Cs2SeI2Br4 in I4/mmm by r²SCAN+rVV10 -> m* of holes parallel to the (001) plane 9.9 mₑ, m$_{h}$* along c 0.036 mₑ
InOF in P41212 by r²SCAN -> m* of holes parallel to the (001) plane 3.2 mₑ, m$_{h}$* along c 3.9 mₑ